DFT results

| crystal | system | theory | remark | result |
|---|---|---|---|---|
| polar o-ZrO$_{2}$ with 12.5% of the cations replaced by Gd and 3.12% of the O sites left vacant as compensation | (111) film at 0% biaxial strain, one quasi-random Zr28Gd4O62 cell, single domain, axis 1 the long one and 3 along the polarization as counted from fluorite | r2SCAN+rVV10 | not checked against measurements; a more distorted form of the stress-free polar phase is lower; functionals disagree widely | piezoelectric constant e$_{33}$ -0.98 C/m2 |
| polar o-ZrO$_{2}$ with 3.12% of the cations replaced by Sr and 1.56% of the O sites left vacant as compensation | (111) film at -3% biaxial strain, one quasi-random Zr31SrO63 cell, single domain, axis 1 the long one and 3 along the polarization as counted from fluorite | r2SCAN | not checked against measurements | piezoelectric constant e$_{33}$ -2.61 C/m2; piezoelectric constant e$_{31}$ -1.31 C/m2; piezoelectric constant e$_{32}$ -2.61 C/m2; piezoelectric constant e$_{15}$ -0.16 C/m2; piezoelectric constant e$_{24}$ 0.76 C/m2 |
| polar o-ZrO$_{2}$ with 12.5% of the cations replaced by Ce | (001) film at -2% biaxial strain, one quasi-random Zr28Ce4O64 cell, single domain, axis 1 the long one and 3 along the polarization as counted from fluorite | PBEsol | not checked against measurements | piezoelectric constant e$_{33}$ -0.92 C/m2; piezoelectric constant e$_{31}$ -0.37 C/m2; piezoelectric constant e$_{32}$ -1.71 C/m2; piezoelectric constant e$_{15}$ 0.07 C/m2; piezoelectric constant e$_{24}$ 0.90 C/m2 |
| polar o-Hf$_{0.5}$Zr$_{0.5}$O$_{2}$ with 3.12% of the cations replaced by Ba and 1.56% of the O sites left vacant as compensation | (001) film at +3% biaxial strain, one quasi-random Zr16Hf15BaO63 cell, single domain, axis 1 the long one and 3 along the polarization as counted from fluorite | PBEsol | not checked against measurements | piezoelectric constant e$_{33}$ -2.91 C/m2; piezoelectric constant e$_{31}$ -5.11 C/m2; piezoelectric constant e$_{32}$ -3.08 C/m2; piezoelectric constant e$_{15}$ -0.93 C/m2; piezoelectric constant e$_{24}$ 0.12 C/m2 |
| polar o-Hf$_{0.5}$Zr$_{0.5}$O$_{2}$ with 6.25% of the cations replaced by Sn | (001) film at +2% biaxial strain, one quasi-random Hf15Zr15Sn2O64 cell, single domain, axis 1 the long one and 3 along the polarization as counted from fluorite | PBEsol | not checked against measurements | piezoelectric constant e$_{33}$ -2.33 C/m2; piezoelectric constant e$_{31}$ -3.47 C/m2; piezoelectric constant e$_{32}$ -2.12 C/m2; piezoelectric constant e$_{15}$ -0.63 C/m2; piezoelectric constant e$_{24}$ 0.47 C/m2 |
| wurtzite AlN with Er on 16.7% of the cation sites | stress-free, one quasi-random Al40Er8N48 cell, single domain | r2SCAN+rVV10 | not checked against measurements | piezoelectric constant e$_{33}$ 1.79 C/m2; piezoelectric constant e$_{31}$ -0.71 C/m2; piezoelectric constant e$_{15}$ -0.36 C/m2; e$_{31}$,f -1.45 C/m2 |
| polar o-ZrO$_{2}$ with 3.12% of the cations replaced by Be and 1.56% of the O sites left vacant as compensation | (111) film at +2% biaxial strain, one quasi-random Zr31BeO63 cell, single domain, axis 1 the long one and 3 along the polarization as counted from fluorite | r2SCAN+rVV10 | not checked against measurements | piezoelectric constant e$_{33}$ -2.01 C/m2; piezoelectric constant e$_{31}$ -2.30 C/m2; piezoelectric constant e$_{32}$ -2.15 C/m2; piezoelectric constant e$_{15}$ -0.13 C/m2; piezoelectric constant e$_{24}$ 0.77 C/m2 |
| wurtzite ZnS | stress-free, single domain | LDA | not checked against measurements | piezoelectric constant e$_{33}$ 0.19 C/m2; piezoelectric constant e$_{31}$ -0.17 C/m2; piezoelectric constant e$_{15}$ -0.11 C/m2; e$_{31}$,f -0.23 C/m2 |
| wurtzite Al0.67Sc0.33N with Mg on 4.17% of the cation sites and O on 4.17% of the anion sites | stress-free, one quasi-random Al30Sc16Mg2N46O2 cell, single domain | PBEsol | not checked against measurements | piezoelectric constant e$_{33}$ 3.07 C/m2; piezoelectric constant e$_{31}$ -0.83 C/m2; piezoelectric constant e$_{15}$ -0.23 C/m2; e$_{31}$,f -3.34 C/m2 |
| wurtzite GaN with Mg on 33.3% of the cation sites and Nb on 16.7% of the cation sites | stress-free, one quasi-random Ga24Mg16Nb8N48 cell, single domain | LDA | not checked against measurements | piezoelectric constant e$_{33}$ 2.02 C/m2; piezoelectric constant e$_{31}$ -0.47 C/m2; piezoelectric constant e$_{15}$ -0.23 C/m2; e$_{31}$,f -1.58 C/m2 |
| wurtzite AlN doped with 8.33% Ga on the cation sites | stress-free, one quasi-random Al44Ga4N48 cell, single domain | PBEsol | not checked against measurements | piezoelectric constant e$_{33}$ 1.49 C/m2; piezoelectric constant e$_{31}$ -0.62 C/m2; piezoelectric constant e$_{15}$ -0.35 C/m2; e$_{31}$,f -1.05 C/m2 |
| wurtzite GaN doped with 41.7% Sc on the cation sites | (0001) film at +1% biaxial strain, one quasi-random Ga28Sc20N48 cell, single domain | r2SCAN+rVV10 | not checked against measurements | piezoelectric constant e$_{33}$ 2.43 C/m2; piezoelectric constant e$_{31}$ -0.55 C/m2; piezoelectric constant e$_{15}$ -0.18 C/m2; e$_{31}$,f -2.31 C/m2 |
| polar o-ZrO$_{2}$ with 6.25% of the cations replaced by Ba and 3.12% of the O sites left vacant as compensation | (111) film at +2% biaxial strain, one quasi-random Zr30Ba2O62 cell, single domain, axis 1 the long one and 3 along the polarization as counted from fluorite | r2SCAN | not checked against measurements; the polar phase is strongly distorted | piezoelectric constant e$_{33}$ -2.08 C/m2; piezoelectric constant e$_{31}$ -1.95 C/m2; piezoelectric constant e$_{32}$ -2.52 C/m2; piezoelectric constant e$_{15}$ -0.31 C/m2; piezoelectric constant e$_{24}$ 0.38 C/m2 |
| wurtzite AlN doped with 33.3% Sb on the cation sites | stress-free, one quasi-random Al32Sb16N48 cell, single domain | HSE06 | not checked against measurements; functionals disagree widely | piezoelectric constant e$_{33}$ 0.64 C/m2 |
| polar orthorhombic (Pca21) Hf0.5Zr0.5O2 with Gd on 6.25% of the cation sites and compensating vacancies on 1.56% of the O sites | (001) film at -2% biaxial strain, one quasi-random Hf15Zr15Gd2O63 cell, single domain, axis 1 the long one and 3 along the polarization as counted from fluorite | r2SCAN | not checked against measurements | piezoelectric constant e$_{33}$ -0.80 C/m2; piezoelectric constant e$_{31}$ -0.78 C/m2; piezoelectric constant e$_{32}$ -1.68 C/m2; piezoelectric constant e$_{15}$ -0.03 C/m2; piezoelectric constant e$_{24}$ 0.79 C/m2 |
| wurtzite AlN doped with 8.33% Y on the cation sites | (0001) film at 0% biaxial strain, one quasi-random Al44Y4N48 cell, single domain | r2SCAN+rVV10 | not checked against measurements | piezoelectric constant e$_{33}$ 1.71 C/m2; piezoelectric constant e$_{31}$ -0.66 C/m2; piezoelectric constant e$_{15}$ -0.34 C/m2; e$_{31}$,f -1.27 C/m2 |
| magnesium- and silicon-codoped wurtzite AlN, with 16.7% and 16.7% of cation sites occupied, respectively | (0001) film at -3% biaxial strain, one quasi-random Al32Mg8Si8N48 cell, single domain | PBEsol | not checked against measurements | piezoelectric constant e$_{33}$ 0.98 C/m2; piezoelectric constant e$_{31}$ -0.79 C/m2; piezoelectric constant e$_{15}$ -0.57 C/m2; e$_{31}$,f -1.06 C/m2 |
| polar o-ZrO$_{2}$ with 3.12% of the cations replaced by Zn and 1.56% of the O sites left vacant as compensation | (111) film at +2% biaxial strain, one quasi-random Zr31ZnO63 cell, single domain, axis 1 the long one and 3 along the polarization as counted from fluorite | r2SCAN+rVV10 | not checked against measurements | piezoelectric constant e$_{33}$ -1.30 C/m2; piezoelectric constant e$_{31}$ -2.28 C/m2; piezoelectric constant e$_{32}$ -2.10 C/m2; piezoelectric constant e$_{15}$ -0.30 C/m2; piezoelectric constant e$_{24}$ 0.77 C/m2 |
| wurtzite AlN with Sc on 29.2% of the cation sites | stress-free, one quasi-random Al34Sc14N48 cell, single domain | PBEsol | - | piezoelectric constant e$_{33}$ 2.45 C/m2; piezoelectric constant e$_{31}$ -0.76 C/m2; piezoelectric constant e$_{15}$ -0.27 C/m2; e$_{31}$,f -2.28 C/m2 |
| ZrO$_{2}$ in the polar orthorhombic Pca2_1 structure with Al replacing 3.12% and Gd replacing 3.12% of the cations, charge-balanced by vacancies on 1.56% of the O sites | stress-free, one quasi-random Zr30AlGdO63 cell, single domain, axis 1 the long one and 3 along the polarization as counted from fluorite | PBEsol | not checked against measurements | piezoelectric constant e$_{33}$ -1.59 C/m2; piezoelectric constant e$_{31}$ -1.56 C/m2; piezoelectric constant e$_{32}$ -1.70 C/m2; piezoelectric constant e$_{15}$ -0.19 C/m2; piezoelectric constant e$_{24}$ 0.86 C/m2 |
| polar o-Hf$_{0.5}$Zr$_{0.5}$O$_{2}$ with 6.25% of the cations replaced by Ca and 3.12% of the O sites left vacant as compensation | stress-free, one quasi-random Hf15Zr15Ca2O62 cell, single domain, axis 1 the long one and 3 along the polarization as counted from fluorite | r2SCAN+rVV10 | not checked against measurements | piezoelectric constant e$_{33}$ -1.20 C/m2; piezoelectric constant e$_{31}$ -0.90 C/m2; piezoelectric constant e$_{32}$ -1.57 C/m2; piezoelectric constant e$_{15}$ -0.14 C/m2; piezoelectric constant e$_{24}$ 0.60 C/m2 |
| polar orthorhombic HfO$_{2}$ (space group Pca2_1) with 6.25% of the cations replaced by Al and 6.25% by V | stress-free, one quasi-random Hf28Al2V2O64 cell, single domain, axis 1 the long one and 3 along the polarization as counted from fluorite | r2SCAN+rVV10 | not checked against measurements | piezoelectric constant e$_{33}$ -1.79 C/m2; piezoelectric constant e$_{31}$ -2.68 C/m2; piezoelectric constant e$_{32}$ -1.55 C/m2; piezoelectric constant e$_{15}$ -0.55 C/m2; piezoelectric constant e$_{24}$ 0.78 C/m2 |
| polar o-phase ZrO$_{2}$ with Ge on 6.25% of cation sites, the dopants occupying neighbouring cation planes one after another, perpendicular to the Pca2_1 c axis | stress-free, Zr30Ge2O64 cell, single domain, axis 1 the long one and 3 along the polarization as counted from fluorite | HSE06 | not checked against measurements | piezoelectric constant e$_{33}$ -1.48 C/m2; piezoelectric constant e$_{31}$ -2.25 C/m2; piezoelectric constant e$_{32}$ -2.22 C/m2; piezoelectric constant e$_{15}$ -0.62 C/m2; piezoelectric constant e$_{24}$ 0.77 C/m2 |
| O-doped wurtzite GaN with O on 12.5% of anion sites and charge-compensating vacancies on 4.17% of cation sites | stress-free, Ga46N42O6 cell, single domain | r2SCAN | not checked against measurements | piezoelectric constant e$_{33}$ 0.75 C/m2; piezoelectric constant e$_{31}$ -0.41 C/m2; piezoelectric constant e$_{15}$ -0.29 C/m2; e$_{31}$,f -0.59 C/m2 |